Calculated properties

Calculations on the reaction Ga(CH3)3(g) + H* → Ga(CH3)2* + CH4(g) (exchange with a surface group; the molecule's C atom bonds to the surface group's H atom, and the rest of the molecule stays on the surface) at a surface P atom on H-covered GaP(001), 2×2 reconstructed (each dimer carrying one hydrogen atom, supercell area 1.18 nm²) with transition-state theory on ωB97M-V//r2SCAN+rVV10 (remark: not checked against measurements) yield a log10 of the number of barrier crossings per second per free site from the gas at 1 Torr, 400 °C of -4.4, a log10 of the number of barrier crossings per second per free site from the gas at 1 Torr, 550 °C of -3.6, a log10 of the number of barrier crossings per second per free site from the gas at 1 Torr, 700 °C of -2.9, a log10[k(400 °C)/s⁻¹], starting from the adsorbed state of 1.8, a log10[k(550 °C)/s⁻¹], starting from the adsorbed state of 3.8 and a log10[k(700 °C)/s⁻¹], starting from the adsorbed state of 5.1.

Calculations on the etch step CH3F(g) → CH3 (on 1 O) + F (on 1 Mg) (CH3F breaking its C-F bond) on clean MgO(100) surface (1.41 nm² surface cell) with transition-state theory on r2SCAN+rVV10 (remark: not checked against measurements) yield a decadic logarithm of the barrier-crossing frequency per vacant site in s⁻¹ from the gas at 1 Torr and 25 °C of -28.2, a decadic logarithm of the barrier-crossing frequency per vacant site in s⁻¹ from the gas at 1 Torr and 250 °C of -15.0, a decadic logarithm of the barrier-crossing frequency per vacant site in s⁻¹ from the gas at 1 Torr and 600 °C of -7.7, a log base 10 of the per-second reaction rate constant of the adsorbed species at 25 °C of -24.8, a log base 10 of the per-second reaction rate constant of the adsorbed species at 250 °C of -9.0 and a log base 10 of the per-second reaction rate constant of the adsorbed species at 600 °C of -0.6.

Calculations on the etch step (*Ge)GeCl3 + H(g) → *Ge• + GeHCl3(g) (H• breaking the last Ge-Ge back bond; once the site has reacted with 2 Cl2) on Ge(100)-(2×1) passivated with one Cl per dimer atom (two per dimer) (1.28 nm² surface cell) with transition-state theory on HSE06-D3(BJ)//r2SCAN+rVV10 with a ωB97M-V cluster correction (remark: r2SCAN+rVV10 missed its lab check on barriers; includes the strain of a crowded layer; semilocal DFT tends to lower or remove radicals' barriers) yield a common logarithm of the reaction frequency per free site in s⁻¹ at 25 °C, gas supplied at 1 Torr of -3.0, a common logarithm of the reaction frequency per free site in s⁻¹ at 250 °C, gas supplied at 1 Torr of 0.5 and a common logarithm of the reaction frequency per free site in s⁻¹ at 600 °C, gas supplied at 1 Torr of 2.3.

With transition-state theory on HSE06-D3(BJ)//r2SCAN+rVV10 with a ωB97M-V cluster correction, we obtain for the etch step (*N)2(*NH)SiF + NH3(g) → (*N)2SiF(NH2)···*NH2 (NH3 adding across the Si-N back bond (to *NH)) on NH2/NH-terminated β-Si3N4(0001) (6.0 NH2/nm², 6.0 NH/nm²) (1.50 nm² surface cell) (remark: r2SCAN+rVV10 missed its lab check on barriers; a higher saddle may lie on the way) a decadic logarithm of the barrier-crossing frequency per vacant site in s⁻¹ from the gas at 1 Torr and 25 °C of -32.8, a decadic logarithm of the barrier-crossing frequency per vacant site in s⁻¹ from the gas at 1 Torr and 250 °C of -17.9, a decadic logarithm of the barrier-crossing frequency per vacant site in s⁻¹ from the gas at 1 Torr and 600 °C of -9.8, a log base 10 of the per-second reaction rate constant of the adsorbed species at 25 °C of -28.5, a log base 10 of the per-second reaction rate constant of the adsorbed species at 250 °C of -11.7 and a log base 10 of the per-second reaction rate constant of the adsorbed species at 600 °C of -2.8.

Calculations on the reaction SiCl2(g) + H* → SiHCl2* (insertion in a surface bond) at a surface C atom on H-covered 4H-SiC(000-1) (0.98 nm² cell) with transition-state theory on r2SCAN+rVV10 (remark: not checked against measurements) yield a log10 of the number of barrier crossings per second per free site from the gas at 1 Torr, 1100 °C of -2.9, a log10 of the number of barrier crossings per second per free site from the gas at 1 Torr, 1350 °C of -2.0, a log10 of the number of barrier crossings per second per free site from the gas at 1 Torr, 1600 °C of -1.3 and a log10[k(1100 °C)/s⁻¹], starting from the adsorbed state of 6.1.

Calculations on the reaction SiCl2(g) + Cl* → SiCl3* (insertion in a surface bond) at a surface Si atom on Cl-terminated Si(001)-(2×1) with a subsurface Ge neighbour (one atom, just below the reaction site) (2.36 nm² surface cell) with transition-state theory on rev-vdW-DF2//r2SCAN+rVV10 (remark: not checked against measurements) yield a log10 of the number of barrier crossings per second per free site from the gas at 1 Torr, 400 °C of -0.3, a log10 of the number of barrier crossings per second per free site from the gas at 1 Torr, 600 °C of 0.1, a log10 of the number of barrier crossings per second per free site from the gas at 1 Torr, 800 °C of 0.4, a log10 of the number of barrier crossings per second per free site from the gas at 1 Torr, 1000 °C of 0.6, a log10[k(400 °C)/s⁻¹], starting from the adsorbed state of 8.8 and a log10[k(600 °C)/s⁻¹], starting from the adsorbed state of 9.4.

With transition-state theory on r2SCAN+rVV10, we obtain for the etch step (*NH)(*O)2SiF + CH3F(g) → (*O)2SiF2···*NH(CH3) (CH3F adding across the Si-N back bond; NH in place of one of the site's O neighbours) on hydroxylated α-cristobalite SiO2(101) with 4.9 single silanols per nm² (1.63 nm² surface cell) (remark: this method missed its lab check on barriers) a common logarithm of the reaction frequency per free site in s⁻¹ at 25 °C, gas supplied at 1 Torr of -35.4, a common logarithm of the reaction frequency per free site in s⁻¹ at 250 °C, gas supplied at 1 Torr of -19.6, a common logarithm of the reaction frequency per free site in s⁻¹ at 600 °C, gas supplied at 1 Torr of -10.9, a log10 of the kinetic constant in s⁻¹ for the adsorbed molecule passing over the barrier at 25 °C of -30.5, a log10 of the kinetic constant in s⁻¹ for the adsorbed molecule passing over the barrier at 250 °C of -12.5 and a log10 of the kinetic constant in s⁻¹ for the adsorbed molecule passing over the barrier at 600 °C of -2.9.

With transition-state theory on rev-vdW-DF2//r2SCAN+rVV10, we obtain for the reaction H(g) + Cl* → HCl(g) (abstraction by a radical) at a surface Si atom that is rebonded to a step on Cl-terminated Si(001)-(2×1) with rebonded SB steps (4.73 nm² surface cell) (remark: r2SCAN+rVV10 missed its lab check on barriers) a log10 of the number of barrier crossings per second per free site from the gas at 1 Torr, 400 °C of 5.2 and a log10 of the number of barrier crossings per second per free site from the gas at 1 Torr, 600 °C of 5.4.

With transition-state theory on HSE06-D3(BJ)//r2SCAN+rVV10, we obtain for the reaction O-HfCl3* + H2O → O-HfCl2(OH)* + HCl (co-reactant's ligand exchange; following O-H* + HfCl4 → O-HfCl3* + HCl; the grafted Hf is bonded to one O and one OH of the surface) on amorphous HfO2 with 6.7 OH per nm² (1.19 nm² cell) (remark: r2SCAN+rVV10 missed its lab check on barriers; one patch of a glass that a learned potential made; the barrier may be largely the molecule's release from another site; the products lie above the transition state) a log10 of the number of barrier crossings per second per free site from the gas at 1 Torr, 200 °C of 1.0, a log10 of the number of barrier crossings per second per free site from the gas at 1 Torr, 300 °C of 1.2, a log10 of the number of barrier crossings per second per free site from the gas at 1 Torr, 400 °C of 1.4, a log10[k(100 °C)/s⁻¹], starting from the adsorbed state of 0.7, a log10[k(200 °C)/s⁻¹], starting from the adsorbed state of 3.2 and a log10[k(300 °C)/s⁻¹], starting from the adsorbed state of 4.8.

With transition-state theory on rev-vdW-DF2//r2SCAN+rVV10, we obtain for the reaction AsH3(g) → AsH2* + H* (dissociative adsorption) at the two atoms of one dimer (bare Si and bare Si) on clean Si(001)-2×1 with a single P atom at the nearest non-bonded equivalent surface site (2.36 nm² surface cell) (remark: r2SCAN+rVV10 missed its lab check on barriers) a log10 of the number of barrier crossings per second per free site from the gas at 1 Torr, 400 °C of 4.0, a log10 of the number of barrier crossings per second per free site from the gas at 1 Torr, 600 °C of 3.7, a log10 of the number of barrier crossings per second per free site from the gas at 1 Torr, 800 °C of 3.5 and a log10 of the number of barrier crossings per second per free site from the gas at 1 Torr, 1000 °C of 3.4.

With transition-state theory on ωB97M-V//r2SCAN+rVV10, we obtain for the reaction SiH4(g) → SiH3* + H* (dissociative adsorption; SiH3 goes to the As atom and H to the Ga atom) at a threefold atom at the trench's edge and the dimer atom that it bears (bare Ga and bare As) on clean GaAs(001) β2(2×4) (2.55 nm² surface cell) (remark: r2SCAN+rVV10 missed its lab check on barriers) a log10 of the number of barrier crossings per second per free site from the gas at 1 Torr, 400 °C of -3.9, a log10 of the number of barrier crossings per second per free site from the gas at 1 Torr, 550 °C of -2.6, a log10 of the number of barrier crossings per second per free site from the gas at 1 Torr, 700 °C of -1.7, a log10[k(400 °C)/s⁻¹], starting from the adsorbed state of 2.5, a log10[k(550 °C)/s⁻¹], starting from the adsorbed state of 4.1 and a log10[k(700 °C)/s⁻¹], starting from the adsorbed state of 5.3.

With transition-state theory on RPBE//r2SCAN+rVV10, we obtain for the reaction N-AlMe(OiPr)* + H → N-Al(OiPr)(CH2)* + H2 (hydrogen abstraction by a radical; following N-H* + AlMe2(OiPr) → N-AlMe(OiPr)* + CH4; the grafted Al is bonded to one N and one NH2 of the surface) on NH2/H-terminated AlN(10-10), with one NH2 per surface Al and one H per surface N (0.93 nm² surface cell) (remark: not checked against measurements) a log10 of the number of barrier crossings per second per free site from the gas at 1 Torr, 100 °C of 3.4, a log10 of the number of barrier crossings per second per free site from the gas at 1 Torr, 200 °C of 3.7, a log10 of the number of barrier crossings per second per free site from the gas at 1 Torr, 300 °C of 4.0 and a log10 of the number of barrier crossings per second per free site from the gas at 1 Torr, 400 °C of 4.2.

With transition-state theory on RPBE//r2SCAN+rVV10, we obtain for the ligand transfer F* + Hhfac → hfac* + HF, which hands hfac to a top Zr atom (originally bonded to 5 F and 3 O) on F-covered monoclinic ZrO2(-111), 18.0 F atoms/nm² (1.33 nm² surface cell) (remark: r2SCAN+rVV10 missed its lab check on barriers; a lower path may exist; the starting site has a lower form; the surface is metastable, as it has a lower form) a common logarithm of the reaction frequency per free site in s⁻¹ at 150 °C, gas supplied at 1 Torr of -26.4, a common logarithm of the reaction frequency per free site in s⁻¹ at 250 °C, gas supplied at 1 Torr of -21.5 and a common logarithm of the reaction frequency per free site in s⁻¹ at 350 °C, gas supplied at 1 Torr of -18.0.

Calculations on the etch step CF4(g) → CF3 (on 1 Ni and 1 O) + F (on 1 Ni) (CF4 breaking its C-F bond) on clean NiO(100) (1.38 nm² surface cell) with transition-state theory on RPBE//r2SCAN+rVV10 (remark: not checked against measurements; its electronic state is in doubt; no Hubbard U) yield a common logarithm of the reaction frequency per free site in s⁻¹ at 25 °C, gas supplied at 1 Torr of -43.1, a common logarithm of the reaction frequency per free site in s⁻¹ at 250 °C, gas supplied at 1 Torr of -23.2 and a common logarithm of the reaction frequency per free site in s⁻¹ at 600 °C, gas supplied at 1 Torr of -12.4.

With transition-state theory on r2SCAN+rVV10, we obtain for the reaction O-TaCl4* + H2O → O-TaCl3(OH)* + HCl (co-reactant's ligand exchange; following O-H* + TaCl5 → O-TaCl4* + HCl; the grafted Ta is bonded to one O and one OH of the surface) on OH-covered a-InGaZnO4 with 6.9 OH nm⁻² (1.16 nm² surface cell) (remark: this method missed its lab check on barriers; a higher saddle may lie on the way; one patch of a glass that a learned potential made) a log10 of the number of barrier crossings per second per free site from the gas at 1 Torr, 300 °C of 1.0 and a log10 of the number of barrier crossings per second per free site from the gas at 1 Torr, 400 °C of 1.2.

Calculations on the reaction S-H* + HfCl4 → S-HfCl3* + HCl (first ligand exchange) on zinc-blende ZnS(110), with one H2S for each top Zn, a third of them split into SH and H (1.22 nm² cell) with transition-state theory on rev-vdW-DF2//r2SCAN+rVV10 (remark: r2SCAN+rVV10 missed its lab check on barriers; the products lie above the transition state) yield a log10 of the number of barrier crossings per second per free site from the gas at 1 Torr, 100 °C of 2.6, a log10 of the number of barrier crossings per second per free site from the gas at 1 Torr, 200 °C of 2.2, a log10 of the number of barrier crossings per second per free site from the gas at 1 Torr, 300 °C of 2.0, a log10 of the number of barrier crossings per second per free site from the gas at 1 Torr, 400 °C of 1.9, a log10[k(100 °C)/s⁻¹], starting from the adsorbed state of 3.7 and a log10[k(200 °C)/s⁻¹], starting from the adsorbed state of 5.6.

With transition-state theory on ωB97M-V//r2SCAN+rVV10, we obtain for the ligand transfer F* + BCl3 → Cl* + BFCl2, which hands Cl to a top In atom (originally bonded to 6 F) on InF3(01-12) slab (1.17 nm² surface cell) (remark: r2SCAN+rVV10 missed its lab check on barriers; a lower path may exist; the saddle may be that of another motion) a common logarithm of the reaction frequency per free site in s⁻¹ at 350 °C, gas supplied at 1 Torr of 4.2, a log10 of the kinetic constant in s⁻¹ for the adsorbed molecule passing over the barrier at 150 °C of 11.7 and a log10 of the kinetic constant in s⁻¹ for the adsorbed molecule passing over the barrier at 250 °C of 12.0.

With transition-state theory on r2SCAN+rVV10, we obtain for the reaction SiHCl3(g) → SiHCl2* + Cl* (dissociative adsorption; SiHCl2 goes to the Ge atom and Cl to the Si atom) at the two atoms of one dimer (bare Si and bare Ge) on otherwise hydrogen-covered Si0.75Ge0.25(001)-(2×1) surface, epitaxially strained to the Si lattice parameter (−1.0%) (2.36 nm² surface cell) (remark: this method missed its lab check on barriers; one random arrangement of the alloy) a log10 of the number of barrier crossings per second per free site from the gas at 1 Torr, 400 °C of 1.5, a log10 of the number of barrier crossings per second per free site from the gas at 1 Torr, 600 °C of 1.5, a log10 of the number of barrier crossings per second per free site from the gas at 1 Torr, 800 °C of 1.5, a log10 of the number of barrier crossings per second per free site from the gas at 1 Torr, 1000 °C of 1.5, a log10[k(400 °C)/s⁻¹], starting from the adsorbed state of 9.9 and a log10[k(600 °C)/s⁻¹], starting from the adsorbed state of 10.3.